Formula  Space group  System  Theory  Remark  Result
rock salt PbSe  -  H_{i}  a hydrogen-like model (on r2SCAN+rVV10's band mass)  a hydrogen-like estimate  defect's donor level by DD-RSH-CAM, below the conduction-band bottom 0.00 eV; defect's deepest level by DD-RSH-CAM, from the nearer band edge 0.00 eV
Mg24CdZn7S32  P-43m  -  r2SCANh  -  net magnetic moment 0.00 μB per atom
Sc3InS6 (scandium indium sulfide)  R3  -  r2SCAN+rVV10  -  volume 21.3 Å³ per atom
ZnNdSbO  P4/nmm  -  r²SCAN  4f moments left out  net magnetic moment 0.00 μB per atom
Co3InN  Pm-3m  -  r²SCAN  -  largest atomic moment 1.09 μB; magnetisation 0.69 T; size of the spin polarisation at Fermi level 51 %; lead of parallel spins over the best other order 82 meV per magnetic atom
Sc3Se2S  Immm  -  r2SCAN+rVV10  -  elongation of the equilibrium shape 1; flatness of the equilibrium shape 1.02; share of the equilibrium shape on its main form of face 61 %; mean surface energy of the equilibrium shape 0.695 J/m²; formation energy of a 5 nm particle -1.821 eV per atom; sphericity of the equilibrium shape 0.82
Tl2PbCr2O8 (thallium lead chromium oxide)  R-3m  -  HSE  -  calculated least direct gap 3.24 eV
CuMgVO4 (copper magnesium vanadium oxide)  Cmcm  -  r²SCAN  -  density 4.40 g/cm³; energy above competing phases 18 meV/atom; cohesive energy 5.36 eV/atom
As2Te2S  R-3m  -  optB86b-vdW  -  density 5.69 g/cm³; energy above competing phases -7 meV/atom
SrMg2N2  P-3m1  -  r²SCAN  -  density-of-states mass of the electrons 0.51 mₑ; density-of-states mass of the holes 3.65 mₑ; electrons' least distance to the next band, among the states near their edge 2.13 eV; electron mass in the lightest direction 0.36 mₑ; electron mass in the heaviest direction 0.48 mₑ; distance from the electrons' edge to the other spin's 0.00 eV
half-Heusler TiPtSn  F-43m  -  r²SCAN  -  density 10.13 g/cm³; energy above competing phases -257 meV/atom; cohesive energy 5.45 eV/atom
Ag2CdSnTe4 (silver cadmium tin telluride)  I-42m  (2 1 1) surface  r2SCAN+rVV10  -  surface energy 0.43 J/m²
Ca3Au2Bi2  Immm  -  r²SCAN  -  density 7.72 g/cm³; energy above competing phases 92 meV/atom; cohesive energy 3.33 eV/atom; states at Fermi level 0.38 per eV per atom
La6Ir3Ag intermetallic  Cm  -  r²SCAN  -  shear modulus 14 GPa; Young's modulus 36 GPa
chalcopyrite SnZnAs2  I-42d  -  r2SCANh  -  net magnetic moment 0.00 μB per atom
Ti3V3Ge5 (titanium vanadium germanide)  C2/m  (1 0 0) surface  RPBE  -  adsorption energy of CO by RPBE -2.22 eV